DFT results

- La9In3O2 (P-3m1), neutral O vacancy, 28-atom cell, from the pure elements: SevenNet-0 (machine-learned potential) defect formation energy 6.08 eV